{"compound": "C2Ge3Si3", "space_group": "P3m1", "method": "DFT (LDA)", "D(E) averaged from about 0.2 eV below to about 0.2 eV above E_F [states/eV per atom]": 0.220}
{"compound": "NbTaC2", "space_group": "P4/mmm", "method": "DFT-PBEsol", "softest optical mode frequency at q = 0 (negative if unstable) [cm^-1]": 182.6}